(110)-oriented PrCuGe2 surface (space group Cmcm) by r2SCAN => work function 3.04 eV